{"compound": "amorphous InGaZnO₄ with a low mass density of 5.53 g cm⁻³", "system": "O atom (neighbours Ga at 1.88 Å (which has 4 O), In at 2.12 Å (5 O), In at 2.18 Å (5 O); 2.89 Å from the defect) at an O vacancy (charge +2; the missing O was bonded to 3 In; nearest metals In at 2.3 Å, In at 2.4 Å, In at 3.0 Å, Ga at 3.5 Å and In at 3.6 Å)", "method": "LAK with a full core hole on r2SCAN geometries", "remark": "such values missed their lab check; a learned potential made the glass; includes a lasting rearrangement of the glass", "shift of the onset of the O K-edge absorption (relative to the same atom without the defect) [eV]": -0.22, "shift of the centroid of the O K-edge absorption (relative to the same atom without the defect) [eV]": -0.02}
{"compound": "non-crystalline In–Ga–Zn oxide with [In]:[Ga]:[Zn] = 2:1:1", "system": "O atom (neighbours Zn at 1.92 Å (which has 4 O), Zn at 2.08 Å (4 O), In at 2.14 Å (5 O), In at 2.15 Å (5 O); 3.33 Å from the defect) at an O vacancy (charge +2; the missing O was bonded to 3 In and 1 Zn; nearest metals Zn at 2.1 Å, In at 2.2 Å, In at 2.8 Å, In at 2.9 Å and Ga at 3.1 Å)", "method": "r2SCAN with half a core hole", "remark": "such values missed their lab check; a learned potential made the glass; includes a lasting rearrangement of the glass", "shift of the onset of the O K-edge absorption (relative to the same atom without the defect) [eV]": 0.20, "shift of the centroid of the O K-edge absorption (relative to the same atom without the defect) [eV]": 0.02}
{"compound": "amorphous InZnO_x (In/Zn = 1/3)", "system": "O atom (of a hydroxyl; neighbours Zn at 1.97 Å (which has 5 O), In at 2.10 Å (6 O); H at 1.011 Å; 1.01 Å from the defect) at interstitial H (charge +1; as a hydroxyl; nearest metals Zn at 2.3 Å, In at 2.5 Å, Zn at 2.7 Å, Zn at 2.7 Å and Zn at 2.8 Å)", "method": "r2SCAN with half a core hole", "remark": "such values missed their lab check; a learned potential made the glass; includes a lasting rearrangement of the glass", "shift of the onset of the O K-edge absorption (relative to the same atom without the defect) [eV]": 1.36, "shift of the centroid of the O K-edge absorption (relative to the same atom without the defect) [eV]": 1.74}
{"compound": "non-crystalline In–Ga–Zn oxide with [In]:[Ga]:[Zn] = 10:1:1", "system": "O atom (of a hydroxyl; neighbours Zn at 2.12 Å (which has 4 O), In at 2.19 Å (5 O), In at 2.20 Å (6 O); H at 0.982 Å; 0.98 Å from the defect) at interstitial H (charge +1; as a hydroxyl; nearest metals In at 2.5 Å, In at 2.6 Å, Zn at 2.8 Å, In at 3.1 Å and Ga at 3.3 Å)", "method": "r2SCAN with half a core hole", "remark": "such values missed their lab check; a learned potential made the glass", "shift of the onset of the O K-edge absorption (relative to the same atom without the defect) [eV]": 2.52, "shift of the centroid of the O K-edge absorption (relative to the same atom without the defect) [eV]": 1.38}
{"compound": "non-crystalline In–Ga–Zn oxide with [In]:[Ga]:[Zn] = 5:1:3", "system": "O atom (neighbours Zn at 1.97 Å (which has 4 O), In at 2.13 Å (5 O), In at 2.22 Å (4 O), In at 2.35 Å (6 O); 2.66 Å from the defect) at an O vacancy (charge 0; the missing O was bonded to 3 In and 1 Ga; nearest metals In at 2.0 Å, In at 2.1 Å, In at 2.3 Å, Ga at 2.6 Å and In at 3.5 Å)", "method": "r2SCAN with half a core hole", "remark": "such values missed their lab check; a learned potential made the glass; it may ionize in a larger cell", "shift of the onset of the O K-edge absorption (relative to the same atom without the defect) [eV]": -0.52, "shift of the centroid of the O K-edge absorption (relative to the same atom without the defect) [eV]": -0.50}
{"compound": "amorphous In-Ga-Zn oxide (In:Ga:Zn = 4:1:1)", "system": "O atom (of a hydroxyl; neighbours Zn at 2.02 Å (which has 4 O), In at 2.25 Å (5 O), In at 2.40 Å (5 O); H at 0.992 Å; 0.99 Å from the defect) at interstitial H (charge +1; as a hydroxyl; nearest metals Zn at 2.5 Å, In at 2.6 Å, Ga at 2.6 Å, In at 2.7 Å and In at 3.0 Å)", "method": "LAK with a full core hole on r2SCAN geometries", "remark": "such values missed their lab check; a learned potential made the glass", "shift of the onset of the O K-edge absorption (relative to the same atom without the defect) [eV]": 2.14, "shift of the centroid of the O K-edge absorption (relative to the same atom without the defect) [eV]": 1.13}
{"compound": "amorphous In-Ga-Zn oxide (In:Ga:Zn = 3:1:1)", "system": "O atom (neighbours Zn at 1.89 Å (which has 3 O), Zn at 1.97 Å (4 O), Zn at 2.04 Å (4 O), Zn at 2.12 Å (4 O); 3.14 Å from the defect) at an O vacancy (charge +2; the missing O was bonded to 1 In and 3 Zn; nearest metals Zn at 2.2 Å, Zn at 2.6 Å, In at 2.7 Å, Zn at 2.7 Å and Zn at 3.3 Å)", "method": "LAK with a full core hole on r2SCAN geometries", "remark": "such values missed their lab check; a learned potential made the glass", "shift of the onset of the O K-edge absorption (relative to the same atom without the defect) [eV]": -0.26, "shift of the centroid of the O K-edge absorption (relative to the same atom without the defect) [eV]": 0.10}
{"compound": "amorphous In-Ga-Zn oxide (In:Ga:Zn = 1:3:2)", "system": "O atom (neighbours Ga at 1.93 Å (which has 4 O), Ga at 1.96 Å (3 O), Ga at 2.01 Å (4 O), In at 2.41 Å (5 O); 2.36 Å from the defect) at an O vacancy (charge 0; the missing O was bonded to 3 Ga; nearest metals Ga at 1.4 Å, Ga at 1.7 Å, Ga at 2.1 Å, Ga at 3.5 Å and Ga at 3.5 Å)", "method": "r2SCAN with a full core hole", "remark": "such values missed their lab check; a learned potential made the glass", "shift of the onset of the O K-edge absorption (relative to the same atom without the defect) [eV]": -0.21, "shift of the centroid of the O K-edge absorption (relative to the same atom without the defect) [eV]": -0.31}
{"compound": "amorphous In-Ga oxide (In:Ga = 1:1)", "system": "O atom (neighbours Ga at 1.90 Å (which has 4 O), Ga at 1.96 Å (4 O), In at 2.27 Å (5 O), In at 2.32 Å (5 O); 2.5 Å from the defect) at an O vacancy (charge +2; the missing O was bonded to 1 In and 2 Ga; nearest metals In at 2.1 Å, Ga at 2.2 Å, Ga at 2.3 Å, Ga at 2.7 Å and Ga at 3.2 Å)", "method": "LAK with a full core hole on r2SCAN geometries", "remark": "such values missed their lab check; a learned potential made the glass; includes a lasting rearrangement of the glass", "shift of the onset of the O K-edge absorption (relative to the same atom without the defect) [eV]": 0.13, "shift of the centroid of the O K-edge absorption (relative to the same atom without the defect) [eV]": -0.57}
{"compound": "amorphous In-Ga-Zn oxide (In:Ga:Zn = 1:3:6)", "system": "O atom (of a hydroxyl; neighbours Zn at 2.04 Å (which has 5 O), Zn at 2.09 Å (4 O), In at 2.15 Å (6 O); H at 1.028 Å; 1.03 Å from the defect) at interstitial H (charge +1; as a hydroxyl; nearest metals Zn at 2.5 Å, Zn at 2.7 Å, In at 2.7 Å, Zn at 2.7 Å and Ga at 2.8 Å)", "method": "r2SCAN with half a core hole", "remark": "such values missed their lab check; a learned potential made the glass; includes a lasting rearrangement of the glass", "shift of the onset of the O K-edge absorption (relative to the same atom without the defect) [eV]": 1.04, "shift of the centroid of the O K-edge absorption (relative to the same atom without the defect) [eV]": 1.40}
{"compound": "Ga₂O₃ in the amorphous phase", "system": "O atom (neighbours Ga at 1.82 Å (which has 4 O), Ga at 1.91 Å (5 O), Ga at 1.93 Å (5 O); 2.64 Å from the defect) at an O vacancy (charge +2; the missing O was bonded to 3 Ga; nearest metals Ga at 2.6 Å, Ga at 2.8 Å, Ga at 2.8 Å, Ga at 3.0 Å and Ga at 3.2 Å)", "method": "r2SCAN with a full core hole", "remark": "such values missed their lab check; a learned potential made the glass", "shift of the onset of the O K-edge absorption (relative to the same atom without the defect) [eV]": -0.38, "shift of the centroid of the O K-edge absorption (relative to the same atom without the defect) [eV]": -0.35}
{"compound": "amorphous In2O3", "system": "O atom (neighbours In at 2.05 Å (which has 5 O), In at 2.09 Å (5 O), In at 2.17 Å (5 O); 2.78 Å from the defect) at an O vacancy (charge +2; the missing O was bonded to 4 In; nearest metals In at 2.1 Å, In at 2.2 Å, In at 2.9 Å, In at 3.0 Å and In at 3.9 Å)", "method": "r2SCAN with a full core hole", "remark": "such values missed their lab check; a learned potential made the glass", "shift of the onset of the O K-edge absorption (relative to the same atom without the defect) [eV]": -0.09, "shift of the centroid of the O K-edge absorption (relative to the same atom without the defect) [eV]": 0.09}